ZnO; HSE; theoretical smallest direct gap 2.473 eV; hole mass (harmonic mean over directions) 0.721 m_e [experimental value: band gap 3.44 eV (wurtzite, direct, low temperature), hole mass 0.59 m_e (wurtzite)]
BaMgAg2V2O8 (#147); HSE; theoretical smallest direct gap 4.660 eV; hole mass (harmonic mean over directions) 2.096 m_e